We ran HSE06-D3(BJ)//r2SCAN+rVV10 on the etch step (*Ge)2(*SiH)GeH + HF(g) → (*Ge)2(*SiH)GeF + H2(g) (HF replacing H) on 2×1-reconstructed Si0.5Ge0.5(100) surface, one H per dimer atom (lateral cell area of 1.22 nm²) (remark: r2SCAN+rVV10 missed its lab check on barriers; a lower path may exist; one random arrangement of the alloy) and found that its intrinsic barrier from the adsorbed state is 1.61 eV, its transition-state energy vs. reactants at infinite separation is 1.42 eV, its reverse activation barrier relative to the adsorbed products is 1.71 eV and its effective barrier including desorption, defined as the largest rise from any state to a later state is 1.61 eV. When the reaction N-BCl2* + N2H4 → N-BCl(NHNH2)* + HCl (co-reactant's ligand exchange; following N-H* + BCl3 → N-BCl2* + HCl; the grafted B is bonded to one NH of the surface) on β-Si3N4(0001) with 6.0 surface NH2 and 6.0 surface NH species per square nanometre (1.50 nm² slab cell) is calculated with ωB97M-V//r2SCAN+rVV10 (remark: r2SCAN+rVV10 missed its lab check on barriers), the forward reaction barrier from the adsorbed state is 0.61 eV, the saddle-point energy relative to the separated reactants is -0.51 eV, the Ea,rev (from adsorbed products) is 0.06 eV and the energetic span of the reaction path, desorption included (largest rise from any state to a later one) is 0.80 eV. We ran rev-vdW-DF2//r2SCAN+rVV10 on the reaction SiCl4(g) → SiCl3* + Cl* (dissociative adsorption) at the two atoms of one dimer (bare Si and bare Si) on otherwise chlorine-terminated Si(001)-2×1 surface (periodic cell with a 2.36 nm² cross section) (remark: r2SCAN+rVV10 missed its lab check on barriers) and found that its barrier height ΔE‡ referenced to the adsorbed reactant state is 0.53 eV, its relative energy of the TS (separated reactants = 0) is -0.01 eV, its reverse barrier height is 1.97 eV and its effective barrier (largest climb from any state to a later one along the reaction path) is 0.53 eV. We ran HSE06-D3(BJ)//r2SCAN+rVV10 on the reaction O-Sn(NMe2)3* + H → O-Sn(NMe2)2* + HNMe2 (ligand's removal by a hydrogen atom; following O-H* + Sn(NMe2)4 → O-Sn(NMe2)3* + HNMe2; the grafted Sn is bonded to one O of the surface) on α-cristobalite SiO2(101) with 4.9 single silanols per nm² (1.63 nm² cell) (remark: not checked against measurements; a barrierless path may exist; a lower path may exist; the surface has already gained unpaired spins) and found that its forward reaction barrier from the adsorbed state is 0.88 eV and its energetic span of the reaction path, desorption included (largest rise from any state to a later one) is 0.90 eV. When the reaction O-H* + Hf(NO3)4 → O-Hf(NO3)3* + HNO3 on amorphous HfO2 surface bearing 6.7 OH groups per nm² (lateral cell area: 1.19 nm²) is calculated with HSE06-D3(BJ)//r2SCAN+rVV10 (remark: r2SCAN+rVV10 missed its lab check on barriers; a lower, reacted state exists; one patch of a glass that a learned potential made), the transition-state energy relative to the adsorbed state is 0.97 eV. We ran ωB97M-V//r2SCAN+rVV10 on the reaction Ru(tmm)(CO)2* + H2 → RuH(CO)2(tmm·H)* (and then RuC6H8O2 leaves to the gas) on AlN(0001), with NH2 on three in four of the top Al atoms and NH3 on the rest, carrying the product of Ru(tmm)(CO)3 → Ru(tmm)(CO)2* + CO (lateral cell area: 1.00 nm²) (remark: not checked against measurements; the polar slab has an unscreened field; the precursor's own reaction is doubtful; the saddle may be that of another motion) and found that its transition-state energy relative to the adsorbed state is 0.87 eV and its ETS − E(separated reactants) is 0.77 eV.